First-principles data

compound & system & theory & remark & mean ΔE$_r$ per molecule [eV] & reaction energy of putting back the most weakly held molecule [eV] \\
\hline
clean molybdenum (110) surface & full inhibitor layer of acetic acid (bound by AcOH → C2H3O* + O* + ½ H2), 1.54 nm² cell, 3.9 molecules per nm² & r2SCAN+rVV10 & this method missed its lab check on layers' densities and losses; the first product reacted further & -3.52 & -3.00 \\